## Th3Sb4 (space group I-43d), temperature: 600, bands: hse06, carriers: electrons, doping: 19
AMSET without the carriers' screening of phonons (r²SCAN's bands fitted to HSE06's, with spin-orbit coupling) results
mobility of electrons at 600 K by AMSET: 181 cm²/(V s)
mobility of electrons at 600 K by AMSET along the second-best axis: 181 cm²/(V s)
share of polar phonons in the pure crystal's scattering of electrons at 600 K: 96 %
rate at which polar phonons scatter electrons in the pure crystal at 600 K: 28.1 per ps
mobility with 10¹⁹ electrons per cm³ at 600 K by AMSET: 174 cm²/(V s)
conductivity with 10¹⁹ electrons per cm³ at 600 K by AMSET: 966 S/cm

## monoclinic In4Se5 (space group C2, monoclinic), temperature: 600, carriers: electrons, doping: 19
AMSET, without screening, in r²SCAN with spin-orbit coupling results
mobility of electrons at 600 K by AMSET: 10 cm²/(V s)
Seebeck coefficient with 10¹⁹ electrons per cm³ at 600 K by AMSET: -403 μV/K
peak power factor with electrons at 600 K by AMSET: 7.8 μW/(cm K²)

## rhombohedral LuAgMgTe3 (space group R3m, rhombohedral)
AMSET without the carriers' screening of phonons (r²SCAN's bands fitted to HSE06's, with spin-orbit coupling) results
mobility of electrons at 600 K by AMSET: 17 cm²/(V s)
peak power factor with electrons at 600 K by AMSET: 15.6 μW/(cm K²)
Seebeck coefficient with 10¹⁹ electrons per cm³ at 600 K by AMSET: -430 μV/K
peak figure of merit with electrons at 600 K for an assumed lattice: 0.67
mobility of electrons at 600 K by AMSET along the second-best axis: 24 cm²/(V s)
rate at which polar phonons scatter electrons in the pure crystal at 600 K: 215.8 per ps

## Rb4ZnGa12Sb4P6 (space group I-43m), temperature: 600, bands: hse06, carriers: electrons, doping: 19
AMSET without the carriers' screening of phonons (r²SCAN's bands fitted to HSE06's, with spin-orbit coupling) results
mobility of electrons at 600 K by AMSET: 133 cm²/(V s)
mobility of electrons at 600 K by AMSET along the second-best axis: 133 cm²/(V s)
share of polar phonons in the pure crystal's scattering of electrons at 600 K: 96 %
rate at which polar phonons scatter electrons in the pure crystal at 600 K: 45.3 per ps
mobility with 10¹⁹ electrons per cm³ at 600 K by AMSET: 109 cm²/(V s)
conductivity with 10¹⁹ electrons per cm³ at 600 K by AMSET: 174 S/cm

## Bi2OSe2 (space group P4/nmm), temperature: 600, bands: hse06, carriers: electrons, doping: 19
AMSET without the carriers' screening of phonons (r²SCAN's bands fitted to HSE06's, with spin-orbit coupling) results
mobility of electrons at 600 K by AMSET: 86 cm²/(V s)
mobility of electrons at 600 K by AMSET along the second-best axis: 129 cm²/(V s)
share of polar phonons in the pure crystal's scattering of electrons at 600 K: 92 %
rate at which polar phonons scatter electrons in the pure crystal at 600 K: 126.5 per ps
mobility with 10¹⁹ electrons per cm³ at 600 K by AMSET: 83 cm²/(V s)
conductivity with 10¹⁹ electrons per cm³ at 600 K by AMSET: 134 S/cm

## triclinic ordered Mg0.25Hg0.75As4 (space group P1, triclinic), temperature: 600, bands: hse06, carriers: electrons, doping: 19
AMSET without the carriers' screening of phonons (r²SCAN's bands fitted to HSE06's, with spin-orbit coupling) results
mobility of electrons at 600 K by AMSET: 44 cm²/(V s)
mobility of electrons at 600 K by AMSET along the second-best axis: 42 cm²/(V s)
share of polar phonons in the pure crystal's scattering of electrons at 600 K: 94 %
rate at which polar phonons scatter electrons in the pure crystal at 600 K: 73.4 per ps
mobility with 10¹⁹ electrons per cm³ at 600 K by AMSET: 38 cm²/(V s)
conductivity with 10¹⁹ electrons per cm³ at 600 K by AMSET: 61 S/cm

## monoclinic CsInSb4 (space group C2, monoclinic), temperature: 600, bands: hse06, carriers: electrons, doping: 19
AMSET without the carriers' screening of phonons (r²SCAN's bands fitted to HSE06's, with spin-orbit coupling) results
mobility of electrons at 600 K by AMSET: 42 cm²/(V s)
mobility of electrons at 600 K by AMSET along the second-best axis: 37 cm²/(V s)
share of polar phonons in the pure crystal's scattering of electrons at 600 K: 88 %
rate at which polar phonons scatter electrons in the pure crystal at 600 K: 84.3 per ps
mobility with 10¹⁹ electrons per cm³ at 600 K by AMSET: 34 cm²/(V s)
conductivity with 10¹⁹ electrons per cm³ at 600 K by AMSET: 55 S/cm

## rhombohedral Li6BaBi2Te (space group R3m, rhombohedral), temperature: 600, bands: hse06, carriers: electrons, doping: 19
AMSET without the carriers' screening of phonons (r²SCAN's bands fitted to HSE06's, with spin-orbit coupling) results
mobility of electrons at 600 K by AMSET: 16 cm²/(V s)
mobility of electrons at 600 K by AMSET along the second-best axis: 21 cm²/(V s)
share of polar phonons in the pure crystal's scattering of electrons at 600 K: 94 %
rate at which polar phonons scatter electrons in the pure crystal at 600 K: 201.5 per ps
mobility with 10¹⁹ electrons per cm³ at 600 K by AMSET: 15 cm²/(V s)
conductivity with 10¹⁹ electrons per cm³ at 600 K by AMSET: 26 S/cm

## HgCd2SeS2 (space group Cmc21)
AMSET without the carriers' screening of phonons (r²SCAN's bands fitted to HSE06's, with spin-orbit coupling) results
mobility of electrons at 600 K by AMSET: 114 cm²/(V s)
peak power factor with electrons at 600 K by AMSET: 3.2 μW/(cm K²)
Seebeck coefficient with 10¹⁹ electrons per cm³ at 600 K by AMSET: -146 μV/K
peak figure of merit with electrons at 600 K for an assumed lattice: 0.16
mobility of electrons at 600 K by AMSET along the second-best axis: 112 cm²/(V s)
rate at which polar phonons scatter electrons in the pure crystal at 600 K: 106.2 per ps

## cinnabar-type HgSe (space group P3_121, trigonal), temperature: 600, bands: hse06, carriers: electrons, doping: 19
AMSET without the carriers' screening of phonons (r²SCAN's bands fitted to HSE06's, with spin-orbit coupling) results
mobility of electrons at 600 K by AMSET: 25 cm²/(V s)
mobility of electrons at 600 K by AMSET along the second-best axis: 20 cm²/(V s)
share of polar phonons in the pure crystal's scattering of electrons at 600 K: 98 %
rate at which polar phonons scatter electrons in the pure crystal at 600 K: 177.1 per ps
mobility with 10¹⁹ electrons per cm³ at 600 K by AMSET: 25 cm²/(V s)
conductivity with 10¹⁹ electrons per cm³ at 600 K by AMSET: 40 S/cm

## orthorhombic Na2AuSb (space group Cmcm, orthorhombic), temperature: 600, bands: hse06, carriers: electrons, doping: 19
AMSET without the carriers' screening of phonons (r²SCAN's bands fitted to HSE06's, with spin-orbit coupling) results
mobility of electrons at 600 K by AMSET: 89 cm²/(V s)
mobility of electrons at 600 K by AMSET along the second-best axis: 34 cm²/(V s)
share of polar phonons in the pure crystal's scattering of electrons at 600 K: 95 %
rate at which polar phonons scatter electrons in the pure crystal at 600 K: 77.4 per ps
mobility with 10¹⁹ electrons per cm³ at 600 K by AMSET: 80 cm²/(V s)
conductivity with 10¹⁹ electrons per cm³ at 600 K by AMSET: 128 S/cm

## cubic AgCu3O2 (space group I4_132, cubic), temperature: 600, bands: hse06, carriers: electrons, doping: 19
AMSET without the carriers' screening of phonons (r²SCAN's bands fitted to HSE06's, with spin-orbit coupling) results
mobility of electrons at 600 K by AMSET: 25 cm²/(V s)
mobility of electrons at 600 K by AMSET along the second-best axis: 25 cm²/(V s)
share of polar phonons in the pure crystal's scattering of electrons at 600 K: 78 %
rate at which polar phonons scatter electrons in the pure crystal at 600 K: 65.6 per ps
mobility with 10¹⁹ electrons per cm³ at 600 K by AMSET: 19 cm²/(V s)
conductivity with 10¹⁹ electrons per cm³ at 600 K by AMSET: 30 S/cm

## tetragonal BeZnSb4 (space group P4_1, tetragonal), temperature: 600, bands: hse06, carriers: electrons, doping: 19
AMSET without the carriers' screening of phonons (r²SCAN's bands fitted to HSE06's, with spin-orbit coupling) results
mobility of electrons at 600 K by AMSET: 200 cm²/(V s)
mobility of electrons at 600 K by AMSET along the second-best axis: 258 cm²/(V s)
share of polar phonons in the pure crystal's scattering of electrons at 600 K: 85 %
rate at which polar phonons scatter electrons in the pure crystal at 600 K: 9.3 per ps
mobility with 10¹⁹ electrons per cm³ at 600 K by AMSET: 90 cm²/(V s)
conductivity with 10¹⁹ electrons per cm³ at 600 K by AMSET: 145 S/cm

## rhombohedral SrPb4Se5 (space group R-3m, rhombohedral)
AMSET without the carriers' screening of phonons (r²SCAN's bands fitted to HSE06's, with spin-orbit coupling) results
mobility of electrons at 600 K by AMSET: 61 cm²/(V s)
peak power factor with electrons at 600 K by AMSET: 2.8 μW/(cm K²)
Seebeck coefficient with 10¹⁹ electrons per cm³ at 600 K by AMSET: -180 μV/K
peak figure of merit with electrons at 600 K for an assumed lattice: 0.15
mobility of electrons at 600 K by AMSET along the second-best axis: 85 cm²/(V s)
rate at which polar phonons scatter electrons in the pure crystal at 600 K: 152.7 per ps

## triclinic Tl4Si2Te5Se (space group P-1, triclinic)
AMSET without the carriers' screening of phonons (r²SCAN's bands fitted to HSE06's, with spin-orbit coupling) results
mobility of electrons at 600 K by AMSET: 12 cm²/(V s)
peak power factor with electrons at 600 K by AMSET: 7.1 μW/(cm K²)
Seebeck coefficient with 10¹⁹ electrons per cm³ at 600 K by AMSET: -402 μV/K
peak figure of merit with electrons at 600 K for an assumed lattice: 0.37
mobility of electrons at 600 K by AMSET along the second-best axis: 9 cm²/(V s)
rate at which polar phonons scatter electrons in the pure crystal at 600 K: 205.8 per ps

## orthorhombic Rb2PtSe2 (space group Immm, orthorhombic), temperature: 600, bands: hse06, carriers: electrons, doping: 19
AMSET without the carriers' screening of phonons (r²SCAN's bands fitted to HSE06's, with spin-orbit coupling) results
mobility of electrons at 600 K by AMSET: 7 cm²/(V s)
mobility of electrons at 600 K by AMSET along the second-best axis: 7 cm²/(V s)
share of polar phonons in the pure crystal's scattering of electrons at 600 K: 97 %
rate at which polar phonons scatter electrons in the pure crystal at 600 K: 371.8 per ps
mobility with 10¹⁹ electrons per cm³ at 600 K by AMSET: 6 cm²/(V s)
conductivity with 10¹⁹ electrons per cm³ at 600 K by AMSET: 10 S/cm

## monoclinic RbInAs4 (space group C2, monoclinic), temperature: 600, bands: hse06, carriers: electrons, doping: 19
AMSET without the carriers' screening of phonons (r²SCAN's bands fitted to HSE06's, with spin-orbit coupling) results
mobility of electrons at 600 K by AMSET: 16 cm²/(V s)
mobility of electrons at 600 K by AMSET along the second-best axis: 16 cm²/(V s)
share of polar phonons in the pure crystal's scattering of electrons at 600 K: 90 %
rate at which polar phonons scatter electrons in the pure crystal at 600 K: 146.1 per ps
mobility with 10¹⁹ electrons per cm³ at 600 K by AMSET: 14 cm²/(V s)
conductivity with 10¹⁹ electrons per cm³ at 600 K by AMSET: 22 S/cm

## tetragonal Li2HgGeTe4 (space group I-42m, tetragonal), temperature: 600, bands: hse06, carriers: electrons, doping: 19
AMSET without the carriers' screening of phonons (r²SCAN's bands fitted to HSE06's, with spin-orbit coupling) results
mobility of electrons at 600 K by AMSET: 78 cm²/(V s)
mobility of electrons at 600 K by AMSET along the second-best axis: 84 cm²/(V s)
share of polar phonons in the pure crystal's scattering of electrons at 600 K: 94 %
rate at which polar phonons scatter electrons in the pure crystal at 600 K: 100.3 per ps
mobility with 10¹⁹ electrons per cm³ at 600 K by AMSET: 68 cm²/(V s)
conductivity with 10¹⁹ electrons per cm³ at 600 K by AMSET: 108 S/cm

## monoclinic Ag2HgSiTe4 (space group Pc, monoclinic), temperature: 600, bands: hse06, carriers: electrons, doping: 19
AMSET without the carriers' screening of phonons (r²SCAN's bands fitted to HSE06's, with spin-orbit coupling) results
mobility of electrons at 600 K by AMSET: 265 cm²/(V s)
mobility of electrons at 600 K by AMSET along the second-best axis: 251 cm²/(V s)
share of polar phonons in the pure crystal's scattering of electrons at 600 K: 95 %
rate at which polar phonons scatter electrons in the pure crystal at 600 K: 52.3 per ps
mobility with 10¹⁹ electrons per cm³ at 600 K by AMSET: 175 cm²/(V s)
conductivity with 10¹⁹ electrons per cm³ at 600 K by AMSET: 280 S/cm

## trigonal CsNaSn2Sb2 (space group P3m1, trigonal), temperature: 600, bands: hse06, carriers: electrons, doping: 19
AMSET without the carriers' screening of phonons (r²SCAN's bands fitted to HSE06's, with spin-orbit coupling) results
mobility of electrons at 600 K by AMSET: 91 cm²/(V s)
mobility of electrons at 600 K by AMSET along the second-best axis: 111 cm²/(V s)
share of polar phonons in the pure crystal's scattering of electrons at 600 K: 86 %
rate at which polar phonons scatter electrons in the pure crystal at 600 K: 58.8 per ps
mobility with 10¹⁹ electrons per cm³ at 600 K by AMSET: 77 cm²/(V s)
conductivity with 10¹⁹ electrons per cm³ at 600 K by AMSET: 126 S/cm

## CuAu2TaSe4 (space group P-42m), temperature: 600, bands: hse06, carriers: electrons, doping: 19
AMSET without the carriers' screening of phonons (r²SCAN's bands fitted to HSE06's, with spin-orbit coupling) results
mobility of electrons at 600 K by AMSET: 123 cm²/(V s)
mobility of electrons at 600 K by AMSET along the second-best axis: 113 cm²/(V s)
share of polar phonons in the pure crystal's scattering of electrons at 600 K: 88 %
rate at which polar phonons scatter electrons in the pure crystal at 600 K: 31.2 per ps
mobility with 10¹⁹ electrons per cm³ at 600 K by AMSET: 73 cm²/(V s)
conductivity with 10¹⁹ electrons per cm³ at 600 K by AMSET: 116 S/cm

## tetragonal HgZnSnTe4 (space group I-4, tetragonal), temperature: 600, bands: hse06, carriers: electrons, doping: 19
AMSET without the carriers' screening of phonons (r²SCAN's bands fitted to HSE06's, with spin-orbit coupling) results
mobility of electrons at 600 K by AMSET: 39 cm²/(V s)
mobility of electrons at 600 K by AMSET along the second-best axis: 48 cm²/(V s)
share of polar phonons in the pure crystal's scattering of electrons at 600 K: 96 %
rate at which polar phonons scatter electrons in the pure crystal at 600 K: 98.2 per ps
mobility with 10¹⁹ electrons per cm³ at 600 K by AMSET: 33 cm²/(V s)
conductivity with 10¹⁹ electrons per cm³ at 600 K by AMSET: 53 S/cm

## SrCaPbSe3 (space group I4mm), temperature: 600, bands: hse06, carriers: electrons, doping: 19
AMSET without the carriers' screening of phonons (r²SCAN's bands fitted to HSE06's, with spin-orbit coupling) results
mobility of electrons at 600 K by AMSET: 38 cm²/(V s)
mobility of electrons at 600 K by AMSET along the second-best axis: 57 cm²/(V s)
share of polar phonons in the pure crystal's scattering of electrons at 600 K: 97 %
rate at which polar phonons scatter electrons in the pure crystal at 600 K: 235.6 per ps
mobility with 10¹⁹ electrons per cm³ at 600 K by AMSET: 37 cm²/(V s)
conductivity with 10¹⁹ electrons per cm³ at 600 K by AMSET: 59 S/cm

## hexagonal HfI2 (space group P6_3/mmc, hexagonal), temperature: 600, bands: hse06, carriers: electrons, doping: 19
AMSET without the carriers' screening of phonons (r²SCAN's bands fitted to HSE06's, with spin-orbit coupling) results
mobility of electrons at 600 K by AMSET: 446 cm²/(V s)
mobility of electrons at 600 K by AMSET along the second-best axis: 420 cm²/(V s)
share of polar phonons in the pure crystal's scattering of electrons at 600 K: 27 %
rate at which polar phonons scatter electrons in the pure crystal at 600 K: 2.0 per ps
mobility with 10¹⁹ electrons per cm³ at 600 K by AMSET: 124 cm²/(V s)
conductivity with 10¹⁹ electrons per cm³ at 600 K by AMSET: 199 S/cm